DFT results

AgB2CuS4 in I-4, no. 82
functional: PBEsol
lowest optical phonon at the zone centre (negative if imaginary): 65.90 cm⁻¹

ordered PtSi0.75Ge0.25 in Pm, no. 6, under uniaxial strain of -2% in the [001] direction
functional: r2SCAN
lowest optical phonon at the zone centre (negative if imaginary): -30.28 cm⁻¹

C2CuNa in P4/mmm, no. 123, -1% biaxial strain parallel to (110)
functional: r2SCAN+D4
lowest optical phonon at the zone centre (negative if imaginary): 100.9 cm⁻¹

magnesiocoulsonite (MgO4V2), under uniaxial strain of -0.8% in the [001] direction
functional: r2SCAN
remark: not the ground state; doubtful: the result may have an error that comes from the set-up or the analysis
lowest optical phonon at the zone centre (negative if imaginary): -1377 cm⁻¹

Al3Ni2Ta in P4/mmm, no. 123
functional: PET-OMat-S (machine-learned potential)
lowest optical phonon at the zone centre (negative if imaginary): 104.2 cm⁻¹

ordered Cd0.4Zn0.6O in Cm, no. 8, under uniaxial strain of -2.4% in the [100] direction
functional: HSE06
lowest optical phonon at the zone centre (negative if imaginary): 59.63 cm⁻¹

GaScSeTe2 in R-3m, no. 166
functional: rVV10
lowest optical phonon at the zone centre (negative if imaginary): -37.64 cm⁻¹

CGaSc2Zr in P4/mmm, no. 123, at the lattice parameters of Sc2TiGaC
functional: r2SCAN
lowest optical phonon at the zone centre (negative if imaginary): 138.8 cm⁻¹

V3Zn6Al2Ga in C2/m, at 8 GPa
functional: r2SCAN
lowest optical phonon at the zone centre (negative if imaginary): 131.9 cm⁻¹

BaMgSr in Imma, no. 74
functional: PET-MAD-S 1.6 (machine-learned potential)
lowest optical phonon at the zone centre (negative if imaginary): 23.49 cm⁻¹

HgS4Se2Zn5 in P3m1, no. 156
functional: PET-OMat-S (machine-learned potential)
lowest optical phonon at the zone centre (negative if imaginary): 26.36 cm⁻¹
mean lattice thermal conductivity at 300 K: 2.728 W/(m K)
lattice thermal conductivity across the c axis at 300 K: 3.362 W/(m K)
lattice thermal conductivity along the c axis at 300 K: 1.459 W/(m K)
mean lattice thermal conductivity at 300 K with a single isotope of each element: 2.807 W/(m K)

PtRu in P4/mmm, no. 123, under +5.4% shear between [100] and [001]
functional: HSE06
lowest optical phonon at the zone centre (negative if imaginary): 140.3 cm⁻¹

Ag2In in Cmcm, -0.75% biaxial strain in the (001) plane
functional: SevenNet-0 (machine-learned potential)
lowest optical phonon at the zone centre (negative if imaginary): 42.35 cm⁻¹

PtW in Amm2, no. 38
functional: HSE06
lowest optical phonon at the zone centre (negative if imaginary): 118.8 cm⁻¹

Au3InSc4 in R-3m, no. 166
functional: PET-OMat-S (machine-learned potential)
lowest optical phonon at the zone centre (negative if imaginary): 22.70 cm⁻¹

AsCdCl6Tl in P312, no. 149
functional: MACE-MPA-0 (machine-learned potential)
lowest optical phonon at the zone centre (negative if imaginary): 16.58 cm⁻¹

CoBiSe in Pmn21
functional: HSEsol
lowest optical phonon at the zone centre (negative if imaginary): 91.53 cm⁻¹

SnSr4Te5 in I4/mmm, no. 139
functional: PBEsol
lowest optical phonon at the zone centre (negative if imaginary): -50.04 cm⁻¹

AlB2 in P6/mmm, -1% uniaxial strain along [0001]
functional: LDA
lowest optical phonon at the zone centre (negative if imaginary): 314.9 cm⁻¹

Co2NiSn4 in R-3m, on the lattice of Co2AgSn4
functional: MACE-MPA-0 (machine-learned potential)
lowest optical phonon at the zone centre (negative if imaginary): 72.19 cm⁻¹

ordered Ta0.5Nb0.5W0.5Mo0.5 in I4/mmm, no. 139, -1% biaxial strain parallel to (001)
functional: PBEsol
lowest optical phonon at the zone centre (negative if imaginary): 124.6 cm⁻¹

AgCuHgSnS4 in I-4, +1.5% biaxial strain in the (100) plane
functional: MACE-MPA-0 (machine-learned potential)
lowest optical phonon at the zone centre (negative if imaginary): 34.62 cm⁻¹

α-platinic oxide in P6_3mc, no. 186, +2% biaxial strain parallel to (0001)
functional: rev-vdW-DF2
lowest optical phonon at the zone centre (negative if imaginary): 33.64 cm⁻¹
mean lattice thermal conductivity at 300 K: 203.0 W/(m K)
lattice thermal conductivity across the c axis at 300 K: 302.6 W/(m K)
lattice thermal conductivity along the c axis at 300 K: 3.934 W/(m K)
mean lattice thermal conductivity at 300 K with a single isotope of each element: 215.1 W/(m K)

Ag5Au in Pmmm
functional: MACE-MPA-0 (machine-learned potential)
lowest optical phonon at the zone centre (negative if imaginary): 41.53 cm⁻¹

ordered Mg0.4Zn0.6Se0.4Te0.6 in R3m, no. 160
functional: PET-MAD-S 1.6 (machine-learned potential)
lowest optical phonon at the zone centre (negative if imaginary): 30.04 cm⁻¹
mean lattice thermal conductivity at 300 K: 8.902 W/(m K)
lattice thermal conductivity across the c axis at 300 K: 10.15 W/(m K)
mean lattice thermal conductivity at 300 K with a single isotope of each element: 9.282 W/(m K)

MoC (molybdenum monocarbide) in Cmcm, no. 63, at 12 GPa
functional: HSE06
lowest optical phonon at the zone centre (negative if imaginary): 140.4 cm⁻¹

AuNaSe2 in C2/m, no. 12
functional: PBEsol
lowest optical phonon at the zone centre (negative if imaginary): 77.82 cm⁻¹

ErMn2Si2 in I4/mmm, no. 139
functional: MACE-MPA-0 (machine-learned potential)
lowest optical phonon at the zone centre (negative if imaginary): 98.91 cm⁻¹

ordered In0.8Ga0.2P0.4Sb0.6 in R3m, no. 160
functional: r2SCAN
lowest optical phonon at the zone centre (negative if imaginary): 28.06 cm⁻¹

AlNi2Y2 in Immm, no. 71, at the lattice parameters of Er2Ni2Al
functional: SevenNet-l3i5 (machine-learned potential)
lowest optical phonon at the zone centre (negative if imaginary): 116.0 cm⁻¹

weberite-type La3O7Ta, under uniaxial strain of +1% in the [100] direction, other dimensions fixed
functional: r2SCAN
lowest optical phonon at the zone centre (negative if imaginary): -38.43 cm⁻¹
mean electronic relative permittivity: 4.470
long-wavelength refractive index (mean over directions): 2.114

ordered SiS0.5Te1.5 in Cm, no. 8
functional: rVV10
lowest optical phonon at the zone centre (negative if imaginary): 48.79 cm⁻¹